According to GGA-PBEsol, substitutional Sn on the Sb site (Sn_Sb) (site 2 of 2) in rhombohedral B5P2AsSb2 (R3m) (1 of 6 replaced) has a ΔE_sub of 0.55 eV.
At the r2SCAN+rVV10 level, substitutional Hf on the Nb site (Hf_Nb) in monoclinic CrTi2NbN4 (P2/m) (1 of 4 replaced) (remark: doubtful: it includes the strain energy of another functional's geometry) shows a ΔE_sub of -1.63 eV.
According to GGA-PBEsol, a substitutional W impurity (W_Pd) in cubic Pd (palladium) (Fm-3m) (1 of 27 replaced) has a ΔE_sub of -1.48 eV.
At the PET-OMat-S (machine-learned potential) level, As substituting for Nb (8-fold site) in Nb5Si3 (P63/mcm) (1 in 20) shows a ΔE_sub of 1.99 eV.
According to SevenNet-l3i5 (machine-learned potential), substitutional Al on the Mg site (Al_Mg) (14-fold site) in tetragonal BaMg6Sn2 (P4/mmm) (1 of 24 replaced) has a ΔE_sub of 0.04 eV.
According to GGA-PBEsol, substitutional Mg on the In site (Mg_In) in cubic ZrIn6 (Fm-3m) (1 of 24 replaced) has a ΔE_sub of -0.37 eV.
At the r²SCAN level, Pt substituting for Mg (3-fold site) in Mg3BN3 (P63/mmc) (1 in 24) shows a ΔE_sub of 4.17 eV.
According to r²SCAN, Te substituting for P (4-fold site) in Sr2Pd4P3 (I-4m2) (1 in 15) has a ΔE_sub of 0.49 eV.